Calculated properties

At the HSE06 (partly with r2SCAN force constants) + T-matrix and Boltzmann transport level, the Pb_In defect in bixbyite In₂O₃ (In(C2) site, q = +1, without phonon-carrier scattering, n_def = 1e20 cm⁻³) (remark: the same calculation in r2SCAN missed its lab check on dopants that give free carriers; the defect's scattering is probably a little low) shows a mean phonon-defect scattering rate from the force-constant change alone (0.5 THz) of 0.0022 ns⁻¹, a mean phonon-defect scattering rate from the force-constant change alone (1 THz) of 0.034 ns⁻¹, a mean phonon-defect scattering rate from the force-constant change alone (1.5 THz) of 0.17 ns⁻¹, a mean phonon-defect scattering rate from the force-constant change alone (2 THz) of 0.58 ns⁻¹, a mean phonon-defect scattering rate from the force-constant change alone (3 THz) of 4.0 ns⁻¹ and a mean phonon-defect scattering rate from the force-constant change alone (4 THz) of 7.8 ns⁻¹. At the HSE06 (partly with r2SCAN force constants) + T-matrix and Boltzmann transport level, the Sc_C defect in 4H-SiC (4H polytype, Sc on the hexagonal C site and relaxed off it, resembling an interstitial next to a vacancy, q = +3, 2 unpaired electrons, carrier scattering excluded, 1e20 defects/cm³) (remark: the same calculation in r2SCAN missed its lab check on dopants that give free carriers; the defect's scattering is probably a little low; leaves out scattering by the defect's spin or reorientation; from a small supercell, whose images affect the defect strongly) shows a mean phonon-defect scattering rate from the force-constant change alone (2 THz) of 0.79 ns⁻¹, a mean phonon-defect scattering rate from the force-constant change alone (3 THz) of 5.8 ns⁻¹, a mean phonon-defect scattering rate from the force-constant change alone (4 THz) of 43 ns⁻¹, a mean phonon-defect scattering rate from the force-constant change alone (6 THz) of 230 ns⁻¹, a mean phonon-defect scattering rate from the force-constant change alone (8 THz) of 180 ns⁻¹ and a mean phonon-defect scattering rate from the force-constant change alone (12 THz) of 210 ns⁻¹.